DFT results

Task: estimate the DFT-PBE result for InBeAs in P6$_3$/mmc.
Answer: density 5.231 g/cm³, mean distance to the nearest neighbour 2.581 Å, lattice constant a 3.820 Å, lattice constant c 9.984 Å and mean distance from the In site to its 12 nearest neighbours 3.331 Å

Task: estimate the DFT-PBEsol result for CoPtSn$_4$ in P4/mmm.
Answer: density 9.755 g/cm³, mean distance to the nearest neighbour 2.691 Å, lattice constant a 4.422 Å, lattice constant c 6.345 Å and mean distance from the Pt site to its 8 nearest neighbours 2.768 Å

Q: What does DFT-PBEsol give for SiPd in I$\bar{4}$m2?
A: The density is 7.353 g/cm³, the mean distance to the nearest neighbour is 2.480 Å, the lattice constant a is 4.779 Å, the lattice constant c is 2.659 Å and the mean distance from the Pd site to its 6 nearest neighbours is 2.540 Å.
In experiments on SiPd (Pnma), the density is 7.69 g/cm³.

Q: What does DFT-PBE give for ordered Si$_{0.5}$Sn$_{0.5}$ in C2/c?
A: The density is 4.444 g/cm³, the mean distance to the nearest neighbour is 2.506 Å, the lattice constant a is 8.580 Å, the lattice constant b is 8.574 Å, the lattice constant c is 7.291 Å and the β of the conventional cell is 125.1 °.

Q: What does DFT-PBE give for CdMgGe$_2$O$_6$ in R3?
A: The density is 5.739 g/cm³, the mean distance to the nearest neighbour is 1.953 Å, the lattice constant a is 5.117 Å, the lattice constant c is 14.47 Å and the mean distance from the Mg site to its 3 nearest neighbours is 2.071 Å.

Task: estimate the DFT-PBEsol result for C15 YIr$_2$ (biaxially strained by +1% in the (001) plane).
Answer: density 14.81 g/cm³, mean distance to the nearest neighbour 2.794 Å, shortest distance from Ir to its first shell of neighbours 2.649 Å, longest distance from Ir to its first shell of neighbours 2.676 Å and strain normal to the (001) plane -1.043 %

Task: estimate the DFT-PBEsol result for BiTaTe$_4$ in R$\bar{3}$m.
Answer: density 8.669 g/cm³, mean distance to the nearest neighbour 2.941 Å, lattice constant a 3.808 Å, lattice constant c 41.19 Å and mean distance from the Ta site to its 6 nearest neighbours 2.813 Å

Task: estimate the DFT-PBE result for Pb$_2$NbTiO$_6$ in P4/mmm.
Answer: density 8.262 g/cm³, mean distance to the nearest neighbour 2.157 Å, lattice constant a 4.030 Å, lattice constant c 8.057 Å and mean distance from the Nb site to its 6 nearest neighbours 2.019 Å

Task: estimate the DFT-PBEsol result for SnZr$_2$NbO$_8$ in P$\bar{4}$m2.
Answer: density 6.505 g/cm³, mean distance to the nearest neighbour 2.047 Å, lattice constant a 3.571 Å, lattice constant c 10.45 Å and mean distance from the Sn site to its 4 nearest neighbours 2.070 Å

Task: estimate the DFT-PBE result for δ′-NbN (initially P63/mmc, polymorph 2).
Answer: density 8.335 g/cm³, mean distance to the nearest neighbour 2.209 Å, lattice constant a 2.976 Å, lattice constant c 5.553 Å and shortest distance from Nb to another atom 2.209 Å
Experiment gives NbN (P63/mmc) a = 2.965, c = 5.535 Å (δ', hexagonal). Experiment gives NbN (phase not stated) a density of 8.4 g/cm³ (298 K).

Task: estimate the DFT-PBE result for HfWO$_4$ in P4/mmm.
Answer: density 11.26 g/cm³, mean distance to the nearest neighbour 2.154 Å, lattice constant a 3.574 Å, lattice constant c 4.923 Å and mean distance from the W site to its 4 nearest neighbours 2.147 Å

Task: estimate the DFT-PBE result for Cs$_4$RhPtF$_{12}$ in P$\bar{3}$m1.
Answer: density 4.812 g/cm³, mean distance to the nearest neighbour 2.234 Å, lattice constant a 6.330 Å, lattice constant c 10.52 Å and mean distance from the Rh site to its 6 nearest neighbours 1.945 Å

Q: What does DFT-PBE give for Ta$_5$O$_{12}$ in C2?
A: The density is 6.291 g/cm³, the mean distance to the nearest neighbour is 1.882 Å, the lattice constant a is 11.67 Å, the lattice constant b is 7.826 Å, the lattice constant c is 6.658 Å and the β of the conventional cell is 107.8 °.

Q: What does DFT-PBE give for WVSi4 in Cmmm?
A: The density is 7.222 g/cm³, the mean distance to the nearest neighbour is 2.585 Å, the lattice constant a is 4.514 Å, the lattice constant b is 7.841 Å, the lattice constant c is 4.510 Å and the mean distance from the V site to its 10 nearest neighbours is 2.603 Å.

Q: What does PBE+D3(BJ) give for Zr2SSe2Te in P3m1?
A: The density is 5.590 g/cm³, the mean distance to the nearest neighbour is 2.689 Å, the lattice constant a is 3.667 Å, the lattice constant c is 12.76 Å and the mean distance from the Zr site to its 6 nearest neighbours is 2.724 Å.

Q: What does DFT-PBEsol give for ordered Sc$_{0.8}$Al$_{0.2}$N in R$\bar{3}$m?
A: The density is 4.345 g/cm³, the mean distance to the nearest neighbour is 2.186 Å, the lattice constant a is 3.109 Å, the lattice constant c is 37.90 Å and the mean distance from the Al site to its 6 nearest neighbours is 2.118 Å.